Calculated properties

HSE gives the boron interstitial (Bᵢ) in alpha-quartz SiO₂ (P3₂21, trigonal) (spin state with total moment 0 μB for defect charge +3 and 1 μB for defect charge +2) (remark: one charge is never the lowest (negative U); an unsure charge correction) a (3+/2+) CTL above the VBM of 3.50 eV and a (3+/2+) CTL below the CBM of 4.32 eV.
HSE06 on r²SCAN geometries predicts that an Co atom inserted into amorphous Sc₂O₃ (energetically preferred site of each cell, arithmetic mean over cells) (remark: not checked against measurements; a learned potential made the glass) has a (3+/2+) CTL above the VBM of 1.64 eV, a (2+/+) CTL above the VBM of 3.47 eV and a (+/0) CTL above the VBM of 4.31 eV.
HSE gives Au on Y's site in rhombohedral YOF (R-3m) (remark: spin-orbit coupling matters here, and is left out; less sure for a partly filled d or f shell; the host's gap may be too narrow) a (2-/4-) CTL above the VBM of 5.32 eV and a (2-/4-) CTL below the CBM of 1.32 eV.
DD-r²SCAN predicts that the gallium–gallium complex (GaMg–GaMg) in B1 MgO (lowest formation energy configuration for each q) (remark: the pair may not be bound; not checked against measurements) has a (2+/0) CTL above the VBM of 6.82 eV, a pressure coefficient of ε(+2/0) − EV of 38 meV/GPa and a d[EC − ε(+2/0)]/dP of 26 meV/GPa.
HSE predicts that interstitial Cr in HfZrO4 (P21) (an ordered alloy) (remark: a lower state may be missing; less sure for a partly filled d or f shell; the host's gap may be too narrow; this method missed its lab check) has a (+/-) CTL above the VBM of 4.60 eV, a (+/-) CTL below the CBM of 1.13 eV, a (-/2-) CTL above the VBM of 5.09 eV and a (-/2-) CTL below the CBM of 0.64 eV.
r²SCAN with HSE06 band edges gives tungsten replacing indium (WIn) in ordered In₀.₂₅Al₀.₇₅P (P4̄3m, cubic) (chemically ordered alloy) (remark: spin-orbit coupling matters here, and is left out; less sure for a partly filled d or f shell; the host's gap may be too narrow) a (+/0) CTL above the VBM of 1.63 eV, a (+/0) CTL below the CBM of 0.77 eV, a (0/-) CTL above the VBM of 2.16 eV and a (0/-) CTL below the CBM of 0.24 eV.
dielectric-dependent range-separated hybrid r²SCAN predicts that Ta on Mo's site beside an adatom of H in free-standing monolayer 2H-MoS2 (remark: the same atoms are lower as another defect; a charge is only barely stable; such values missed their lab check) has a (+/0) CTL above the VBM of 0.10 eV, a (+/0) CTL below the CBM of 2.65 eV and a Fermi-level position of the +1/0 charge-state transition, with the vacuum level as zero of -6.56 eV.
DD-r²SCAN predicts that Ca on Hf's site next to a vacancy of O in monoclinic HfO2 (P21/c) (on the O site with 3 Hf neighbours at a mean 2.08 Å, net spin 0 μB at charge +2 and 1 μB at charge +1, in a metastable form at charge +2) (remark: may be a broken-symmetry spin state; one charge is never the lowest (negative U); the host itself traps this carrier about as well) has a (2+/+) CTL above the VBM of 0.74 eV and a (2+/+) CTL below the CBM of 5.84 eV.
r²SCAN predicts that a nitrogen-on-boron antisite (NB) in zincblende BN (spin state with total moment 0 μB for defect charge 0 and 1 μB for defect charge -1) (remark: this method missed its lab check) has a (0/-) CTL above the VBM of 3.97 eV and a (0/-) CTL below the CBM of 1.03 eV.
G₀W₀@r²SCAN + r²SCAN relaxation energies gives the iron interstitial (Feᵢ) in rhombohedral perovskite LaAlO₃ (remark: a lower state may be missing; less sure for a partly filled d or f shell; r2SCAN misplaces the host's 4f levels; the host's gap may be too narrow; not converged with the cell's size; not checked against measurements) a (+/0) CTL above the VBM of 3.90 eV.
HSE predicts that the hydrogen–copper complex (Hᵢ–Cu_{Ga}) in zincblende GaAs (F4̄3m, cubic) (spin state with total moment 1 μB for defect charge 0 and 0 μB for defect charge -1) has a (0/-) CTL above the VBM of 0.19 eV and a (0/-) CTL below the CBM of 1.16 eV.
HSE gives a vacancy of Y in cubic Y2O3 (Ia-3) (on the Y site with 6 O neighbours at a mean 2.28 Å, net spin 2 μB at charge +1 and 1 μB at charge 0) a (+/0) CTL above the VBM of 0.90 eV and a (+/0) CTL below the CBM of 4.75 eV.
r²SCAN with HSE06 band edges gives Pd on Ge's site in rutile GeO2 (P42/mnm) (remark: less sure for a partly filled d or f shell; the host's gap may be too narrow) a (0/-) CTL above the VBM of 3.27 eV and a (0/-) CTL below the CBM of 0.48 eV.
HSE predicts that the nitrogen–silver complex (NO–AgZn) in zincite (ZnO) (lowest formation energy configuration for each q) (remark: not checked against measurements) has a (0/-) CTL above the VBM of 1.29 eV, a pressure coefficient of ε(0/-1) − EV of 1 meV/GPa and a d[EC − ε(0/-1)]/dP of 15 meV/GPa.
HISS gives platinum replacing aluminum (PtAl) in w-AlN (spin state with total moment 1 μB for defect charge +2 and 2 μB for defect charge +1) (remark: this method missed its lab check) a (2+/+) CTL above the VBM of 0.92 eV and a (2+/+) CTL below the CBM of 5.69 eV.
r²SCAN+rVV10 + SOC predicts that Si_Ge in a puckered GeSe single layer without substrate (remark: one charge is never the lowest in HSE06 (negative U); an unsure charge correction; such values missed their lab check) has a (-/2-) CTL above the VBM of 1.53 eV, a (-/2-) CTL below the CBM of 0.04 eV and a Fermi-level position of the -1/-2 charge-state transition, with the vacuum level as zero of -3.44 eV.